Computed values

A surface Zr atom (bonded to 6 O, and to N of the adsorbate; 1.5 Å below the adsorbate-free surface's top heavy atom; one of 2 alike) beside intact adsorbed ZrCp(NMe2)3 on hydroxylated m-ZrO2(-111) slab with 4.5 bridge-bonded OH per nm² of surface (at a coverage of 0.75/nm²) was studied in r²SCAN on r²SCAN+rVV10 geometries (remark: partly dissociated, with a bond stretched by over 18%; a bond of the surface opens), where its Bader charge of Zr (ground state) equals 2.64 e, its Bader charge of Zr (with the core hole, counting its charge) equals 2.66 e and its range of the initial-state Zr 3d5/2 shifts over the like atoms (highest less lowest) equals 0.20 eV.